Computed values

Calculations on an O atom (bonded to 3 Ga; 2.80 Å from the defect) at an O vacancy (charge 0; the missing O was bonded to 2 Ga and 2 Zn; nearest metals Ga at 1.2 Å, Zn at 1.8 Å, Zn at 1.9 Å, Ga at 2.6 Å and Ga at 2.9 Å) in amorphous InGaZnO4 of low density (5.53 g/cm³) with HSE06 on r²SCAN geometries (remark: such values missed their lab check; a learned potential made the glass) yield a quadrupole coupling C_Q of ¹⁷O of 6.52 MHz.